Computed values

Formula; Space group; Case; Functional; Remark; Substitution energy [eV]
rubidium manganese bromide (Rb2MnBr4); I4/mmm; Sr_Rb defect, substituted fraction x = 1/8; vdW-DF-C09; doubtful: it includes the strain energy of another functional's geometry; 0.1
In5AlP4Sb2; P3m1; Sn_Sb defect (site 1 of 2), substituted fraction x = 1/6; AM05; doubtful: it includes the strain energy of another functional's geometry; 0.5
lanthanum platinum silicide (LaPtSi2); C2/c; Ge_Si defect (3-fold site), substituted fraction x = 1/16; HSE06; doubtful: it includes the strain energy of another functional's geometry; 0.0
In6AsSb5; P1; Cd substituting for In (site 3 of 6), 1 in 18; HSE06; doubtful: it includes the strain energy of another functional's geometry; 0.8